First-principles data

## monoclinic Cu1 La6 Se5 (space group C2/m, no. 12), V_La× center (site 2 of 2), 36-atom cell, from the pure elements
r2SCAN+SOC results
remark: doubtful: it includes the strain energy of another functional's geometry
E_f: 2.72 eV

## TaMo3 (space group P4/mmm), neutral Mo vacancy (site 4 of 4), 32-atom cell, Ta-rich
PET-OMat-S (machine-learned potential) results
E_f: 3.17 eV